Calculated properties

Compound, Space group, Functional, Formation energy per atom [eV/atom]
Sn8PtIr3, Pm-3m, SevenNet-l3i5 (machine-learned potential), -0.34
BaY3Pd, Pm-3m, PET-OMAD-S (machine-learned potential), -0.19
Na2Li2SrP2, R-3m, DFT-HSE06, -0.76
BeMgCd4Se5Te, Cm, DFT-r2SCAN, -0.80